SiO2 (amorphous, 1.4 free OH/nm²), one impact of a neutral 50 eV Ar atom, incident at 30° from the normal, on a line that passes 1.65 Å from O 0.6 Å below the top and 1.90 Å from Si 1.2 Å below the top, slab at 0 K, depths below the host's highest atom, negative above it by r2SCAN molecular dynamics (remark: one trajectory, not a mean; a learned potential made the glass) => E_kin,proj(t = 26.7 fs) 43.92 eV, E_kin,proj(t = 31.2 fs) 44.03 eV, E_kin,proj(t = 53.6 fs) 34.54 eV, E_kin,proj(t = 60.5 fs) 15.51 eV, E_kin,proj(t = 96.5 fs) 1.05 eV, E_kin,proj(t = 240.5 fs) 1.73 eV
Si(100)-(2×1) with OH- and H-capped dimer ends, the OH ends all on one side of the row, one impact of a neutral 25 eV Ar atom, incident along the normal, aimed at a point 0.1 Å from the highest Si atom, on a line that passes 0.97 Å from H 2.0 Å above the top and 0.73 Å from O 1.5 Å above the top, slab at 0 K, depths below the host's highest atom, negative above it by r2SCAN molecular dynamics (remark: the total energy wasn't well conserved; one trajectory, not a mean) => E_kin,proj(t = 1.2 fs) 25.01 eV, E_kin,proj(t = 7.1 fs) 24.88 eV, E_kin,proj(t = 13 fs) 23.44 eV, E_kin,proj(t = 20.3 fs) 15.26 eV, E_kin,proj(t = 21.4 fs) 13.80 eV, E_kin,proj(t = 29.2 fs) 8.50 eV